barium hexafluoroantimonate (BaSb₂F₁₂) [P1̄, #2] by diffusion Monte Carlo on cohesion (with LDA's fixed nodes, against r²SCAN+rVV10) => diffusion Monte Carlo correction to the cohesive energy -0.11 eV atom⁻¹
U₃N₅ [Fdd2, #43] by r²SCAN => atomic volume 14.2 Å³ per atom
Ti2Nb3C [P-1] by r²SCAN => ρ 6.84 g/cm3, formation energy ΔE_cp relative to the most competing phases 42 meV/atom, cohesive energy E_c 6.38 eV atom⁻¹, Fermi-level density of states 0.99 per eV per atom
MgNiBO4 [Pnma] by HSE06 (remark: the magnetic order is undecided) => maximum local moment m_max 0.87 μB, volume magnetization μ_0M 0.19 T, energy advantage of parallel spin alignment over the best alternative arrangement 0.0 meV per magnetic atom
vanadium(III) oxyfluoride (VOF) [P2₁, #4] by derived from the RPA on the spins' coupling (on r²SCAN+U's orbitals) => ΔE_RPA = E(FM) − E(lowest antiparallel order) 68 meV per magnetic atom
Co₂Zr₂TaN₅ [C2/m, #12] by r²SCAN => ρ 8.16 g/cm3, formation energy ΔE_cp relative to the most competing phases 121 meV/atom, cohesive energy E_c 6.34 eV atom⁻¹
Li2CrO3 [Fddd] by r²SCAN+U => shear elastic modulus 87 GPa, E 214 GPa
FeTa₃O₆F₆ [P1̄, #2] by r²SCAN => maximum local moment m_max 4.06 μB, volume magnetization μ_0M 0.00 T, energy advantage of parallel spin alignment over the best alternative arrangement -1 meV per magnetic atom
Zn₃AuInO₅ [P3m1, #156] by r²SCAN => net magnetic moment μ 0.00 Bohr magnetons per atom
CoGeSe4 [C2/m] by the learned potential PET-OMATPES, at its own relaxed structure and not DFT's => V_0 (MLIP-relaxed structure) 22.98 Å³ per atom, MLIP formation energy (MLIP-relaxed structures) -0.200 eV atom⁻¹, ML-potential decomposition energy (negative if stable, all structures relaxed with the same potential) 124 meV/atom
NbCr₂C₂ [P6₃/mmc, #194] by r²SCAN => net magnetic moment μ 0.00 Bohr magnetons per atom
SrCo2GeO6 [Cmcm], no spin by r²SCAN+U => atomic volume 12.2 Å³ per atom
BaB₂C₄ [C2, #5] by SCAN => ρ 3.69 g/cm3, Fermi-level density of states 0.01 per eV per atom
Cu₂Zr₂O₅ [P1̄, #2] by r²SCAN => net magnetic moment μ 0.00 Bohr magnetons per atom
In₂GePo [I4̄2d, #122] by r²SCAN+rVV10 => atomic volume 33.6 Å³ per atom
Ti₂VCoZnSi [Pmmn, #59] by r²SCAN => enthalpy of formation -0.43 eV atom⁻¹
GaRhF6 [P21/c] by r²SCAN => atomic volume 12.0 Å³ per atom
Sr₄NiO₅ [I4̄, #82] by r²SCAN+U => calculated band gap 2.84 eV
ErZrSbO₅ [P2₁/c, #14] by r²SCAN => atomic volume 13.9 Å³ per atom
barium carbonate (BaCO₃) [P6̄2m, #189] by r²SCAN => enthalpy of formation -2.32 eV atom⁻¹; vs experiment: BaCO3 (witherite, Pnma): formation enthalpy -1213 kJ/mol, or -2.5144 eV/atom (298 K)
Sc₄ZrN₂ [P6₃/mmc, #194] by r²SCAN (remark: the magnetic order is undecided) => maximum local moment m_max 0.34 μB, volume magnetization μ_0M 0.08 T, absolute value of the spin polarization at E_F 14 %, energy advantage of parallel spin alignment over the best alternative arrangement 0.0 meV per magnetic atom
Fe₇CoRh₆ [R3̄, #148], (32̄1̄2) facet by r²SCAN => work function Φ 4.73 eV
PaNiAg₄ [Cmcm, #63] by r²SCAN => enthalpy of formation -0.05 eV atom⁻¹
BaY₃InSi₂ [I4mm, #107] by r²SCAN => net magnetic moment μ 0.00 Bohr magnetons per atom
Fe5Si2B [I4/mcm] by r²SCAN => atomic volume 10.5 Å³ per atom
chalcopyrite CuBS₂ by r²SCAN => atomic volume 14.1 Å³ per atom
SrSc₃As₃ [P4/mmm, #123] by r²SCAN => ρ 4.26 g/cm3, formation energy ΔE_cp relative to the most competing phases 89 meV/atom, cohesive energy E_c 4.54 eV atom⁻¹, Fermi-level density of states 0.39 per eV per atom
PNO₅ [P1̄, #2] by r²SCAN+rVV10 => atomic volume 12.4 Å³ per atom
Mn₄C [Pm3̄m, #221] by r²SCAN => stabilisation energy of non-collinear magnetic order with respect to the lowest-energy collinear order 56.0 meV per magnetic atom, stabilisation energy of non-collinear magnetic order at fixed crystal structure 49.5 meV per magnetic atom, noncoplanar energy gain ΔE vs. the lowest collinear or coplanar spin arrangement 0.0 meV per magnetic atom, stabilization energy of the most stable spin configuration found, collinear or not, relative to the trial's own configuration 56.0 meV per magnetic atom, angle between the closest noncollinear magnetic moments 148 °, net moment per magnetic atom from an unconstrained noncollinear calculation 0.77 μB
Zn₂TiMoN₄ [Pc, #7] by r²SCAN => maximum local moment m_max 0.80 μB, volume magnetization μ_0M 0.00 T, energy advantage of parallel spin alignment over the best alternative arrangement -10 meV per magnetic atom
NiIr₇ [Fm3̄m, #225] by PBEsol+DMFT at 600 K with a fixed double counting, paramagnetic => band gap of the paramagnetic state from DMFT 0.0 eV, mass enhancement m*/m from DFT+DMFT 1.18, electronic specific heat coefficient γ per formula unit from dynamical mean-field theory 41.5 mJ/(mol K²), max. local √⟨m_z²⟩ (DMFT) 1.05 μB, largest PM-state long-lived site magnetic moment along one axis calculated with DMFT 0.33 μB
Bi2ZnZrO6 [P21] by r²SCAN => ρ 8.30 g/cm3, formation energy ΔE_cp relative to the most competing phases 84 meV/atom, cohesive energy E_c 4.88 eV atom⁻¹